First-principles data

1. Sc4PSe3 (I4/mmm): DFT (LDA) (remark: doubtful: it includes the strain energy of another functional's geometry) formation energy per atom -1.72 eV per atom